{"formula": "ZrMo3S5Te3", "sg": "P3m1", "xc": "r2SCAN+D3(BJ)", "heat of formation [eV per atom]": -0.83}
{"formula": "YAuNi", "sg": "Imma", "case": "at the lattice parameters of YPtNi", "xc": "DFT-PBEsol", "computed electronic band gap [eV]": 0.00}
{"formula": "Pb₃Hf₂ZrO₉", "sg": "P3m1", "xc": "DFT-r2SCAN", "heat of formation [eV per atom]": -2.75}
{"formula": "MnAu5", "sg": "P-62m", "case": "at 9 GPa", "xc": "DFT-HSE06", "min. optical phonon freq. at Γ (imag. as negative) [cm-1]": 63.79}